Calculated properties

ωB97M-V//ωB97X-D3(BJ) gives the gas-phase dissociation SiEtF2⁺ → SiF2⁺ + C2H5 (remark: not checked against measurements) a 0 K dissociation energy of 4.87 eV.
ωB97M-V//ωB97X-D3(BJ) predicts that the gas-phase dissociation Hf(EtCp)(NMe2)⁻ → Hf(NMe2) + EtCp⁻ (remark: not checked against measurements) has a 0 K dissociation energy of 2.73 eV.
ωB97M-V//ωB97X-D3(BJ) gives the dissociation of GeH(OH)3⁻ into Ge(OH)3⁻ and H in the gas phase (remark: not checked against measurements; the ion is at best metastable) a 0 K dissociation energy of 0.64 eV.
ωB97M-V//ωB97X-D3(BJ) gives the gas-phase dissociation WCl5(NH2)⁻ → WCl5⁻ + NH2 (remark: not checked against measurements; far from the other functionals) a 0 K dissociation energy of 2.56 eV.
ωB97M-V//ωB97X-D3(BJ) gives the dissociation of RhO2⁻ into RhO⁻ and O in the gas phase (remark: not checked against measurements; unsure, as CCSD(T) disagrees) a 0 K dissociation energy of 5.26 eV.
ωB97M-V//ωB97X-D3(BJ) predicts that Cl loss from gas-phase GaCl2(OCH2CF3)⁺ to give rearranged GaCl(OCH2CF3)⁺ (remark: not checked against measurements) has a 0 K dissociation energy of 1.46 eV.
ωB97M-V//ωB97X-D3(BJ) gives the gas-phase dissociation BH3(PMe3)⁺ → BH2(PMe3) + H⁺ (remark: not checked against measurements) a 0 K dissociation energy of 8.70 eV.
ωB97M-V//ωB97X-D3(BJ) predicts that the gas-phase dissociation dioxane⁺ → C4H7O2 (SMILES [CH]1COCCO1) + H⁺ (parent molecule: 1,4-dioxane) (remark: not checked against measurements) has a 0 K dissociation energy of 8.62 eV.
ωB97M-V//ωB97X-D3(BJ) gives the gas-phase dissociation AlH2(NHMe)⁺ → AlH(NHMe)⁺ + H (remark: not checked against measurements) a 0 K dissociation energy of 1.69 eV.
ωB97M-V//ωB97X-D3(BJ) gives cleavage of free PH2(CF3)⁺ into PH(CF3) and H with the charge retained on the H fragment (remark: not checked against measurements) a 0 K dissociation energy of 6.71 eV.
ωB97M-V//ωB97X-D3(BJ) predicts that NCO⁺ formation by elimination of neutral Ga(NCO) from gas-phase Ga(NCO)2⁺ (remark: not checked against measurements) has a 0 K dissociation energy of 5.62 eV.
ωB97M-V//ωB97X-D3(BJ) gives the gas-phase dissociation AuMe(NH3)⁺ → Au(NH3)⁺ + CH3 (remark: not checked against measurements) a 0 K dissociation energy of 1.69 eV.
ωB97M-V//ωB97X-D3(BJ) gives the gas-phase dissociation NiFCl⁺ → NiF⁺ + Cl (remark: not checked against measurements; a ground state's spin is unsure) a 0 K dissociation energy of 1.66 eV.
ωB97M-V//ωB97X-D3(BJ) gives the gas-phase dissociation Mo(EtCp)(CO)2(NO)⁺ → Mo(EtCp)(CO)2 + NO⁺ (remark: not checked against measurements; far from the other functionals; the double hybrid and the other functionals disagree) a 0 K dissociation energy of 5.17 eV.
ωB97M-V//ωB97X-D3(BJ) predicts that the gas-phase dissociation GeMeF3⁻ → GeMeF2 + F⁻ (remark: not checked against measurements) has a 0 K dissociation energy of 2.59 eV.
ωB97M-V//ωB97X-D3(BJ) gives the gas-phase dissociation As(SiMe3)Cl2⁺ → AsCl2 + SiMe3⁺ (remark: not checked against measurements) a 0 K dissociation energy of 0.63 eV.
ωB97M-V//ωB97X-D3(BJ) gives the gas-phase reaction Ag(PH3)⁺ → Ag + PH3⁺ (remark: not checked against measurements) a 0 K dissociation energy of 4.35 eV.
ωB97M-V//ωB97X-D3(BJ) gives cleavage of free SiH2BrI⁺ into SiHBrI and H with the charge retained on the H fragment (remark: not checked against measurements) a 0 K dissociation energy of 7.56 eV.
ωB97M-V//ωB97X-D3(BJ) gives the gas-phase dissociation Hf(SiH3)(OMe)3⁻ → Hf(SiH3)(OMe)2⁻ + OCH3 (remark: not checked against measurements; the ion is at best metastable; a dipole-bound anion wouldn't show in this basis) a 0 K dissociation energy of 4.65 eV.
ωB97M-V//ωB97X-D3(BJ) gives the gas-phase dissociation Ta(NEt)I3⁺ → TaI3 + NEt⁺ (rearranged) (remark: not checked against measurements; a ground state's spin is unsure) a 0 K dissociation energy of 4.12 eV.
ωB97M-V//ωB97X-D3(BJ) gives the gas-phase O-loss channel [CoOF]⁺ → [CoF]⁺ + O (remark: not checked against measurements; unsure, as CCSD(T) disagrees; a ground state's spin is unsure; spin-contaminated) a 0 K dissociation energy of 1.41 eV.
ωB97M-V//ωB97X-D3(BJ) gives the gas-phase dissociation InHF⁻ → InH + F⁻ (remark: not checked against measurements) a 0 K dissociation energy of 2.24 eV.
ωB97M-V//ωB97X-D3(BJ) predicts that the dissociation of WCl5(NH2)⁻ into WCl4(NH2)⁻ and Cl in the gas phase (remark: not checked against measurements; far from the other functionals) has a 0 K dissociation energy of 2.61 eV.
ωB97M-V//ωB97X-D3(BJ) predicts that the gas-phase dissociation WCl5(SMe2)⁺ → WCl5⁺ + Me2S (remark: not checked against measurements; far from the other functionals) has a 0 K dissociation energy of 1.59 eV.